Calculated properties

Compound  Case  Method  DOS within ~0.4 eV of E_F [states/eV per atom]  Spin polarization near the Fermi level [%]  Total spin magnetic moment of the cell [Bohr magnetons]  Largest single-site spin moment (m_max) [Bohr magnetons]
karelianite (V2O3)  In_V, 1/16 substitution  MVS  0.598  97.16  29.99  1.887